{"compound": "bare NiSi(010), in the setting Pnma, whose b is the shortest axis", "system": "surface Si atom (bonded to 4 Ni and Si, and to I of the adsorbate; 0.1 Å above the adsorbate-free surface's top heavy atom) beside reacted HI (split into I (on Si) and H (on Si)), coverage 0.89 per nm²", "method": "RPBE ΔSCF on r2SCAN+rVV10 geometries", "remark": "its lab check passed, but had no case like this; the thin slab distorts; the surface is metastable, as it has a lower form; other products may be lower", "Si 2p3/2 BE (vs. E_F, one-point calibration to experiment) [eV]": 99.70, "E_B(Si 2p3/2) − E_B(substrate Si 2p3/2) [eV]": 0.03}
{"compound": "Si(100)-(2×1), with one OH and one H on each dimer, and every OH on the same side of the row", "system": "Si atom (in Cl2HSi; bonded to H and 2 Cl, and to O of the surface) of reacted SiHCl3 (split into Cl2H2OSi (with OH from the slab, with no bond to the surface) and Cl (on Si)), coverage 0.85 per nm²", "method": "PBEsol ΔSCF on r2SCAN+rVV10 geometries", "remark": "its lab check passed, but had no case like this; other products may be lower", "Si 2p3/2 binding energy (referenced to the vacuum level of the adsorbate-free surface, calibrated to one measured line) [eV]": 107.18, "E_B(Si 2p3/2) − E_B(substrate Si 2p3/2) [eV]": 3.47}